With DFT (r2SCAN), we obtain for an O atom (bonded to 1 In and 3 Zn; 2.79 Å from the defect) at interstitial H (charge -1; as a hydroxyl; nearest metals Zn at 2.2 Å, Zn at 2.3 Å, In at 2.5 Å, In at 2.6 Å and In at 2.7 Å) in melt-quenched amorphous InGaZnO4 (quench rate 270 K/ps) (remark: not checked against measurements; a learned potential made the glass; metals trap two of the electrons, and in HSE06 such forms are almost never as stable as charge +1; includes a lasting rearrangement of the glass; without the cell's charged background, about 0.2 eV higher per unit of positive charge; with the core hole its sign may differ) an initial-state oxygen 1s core-electron binding energy minus its mean value in the film without defects of -0.01 eV and an initial-state oxygen 1s core-electron binding energy minus that of the same atom without the defect of 0.04 eV.
Calculations on the 4H polytype of SiC (P6₃mc) with germanium substituted for 2.08% of its carbon atoms (1.0×10²¹ dopants per cm³) (periodic supercell, dopant charge state q = 0, k site next to 4 Si, undoped r2SCAN cell parameters, site point group 3m, SOC not included) with LAK on r²SCAN geometries (remark: not checked against measurements; another form is close in energy, and other methods may prefer it) yield a doping-induced valence band edge shift (aligned at the host cores) of 0.361 eV, a spectral weight PKm(k) of the valence band edge state of 51 %, a Ge character of the VBM of 19 %, a host-core-aligned shift of the conduction band minimum (CBM) with doping of 0.007 eV, a Bloch spectral weight of the CB edge of 98 % and an atom-projected weight of Ge at the conduction band edge EC of 1.2 %.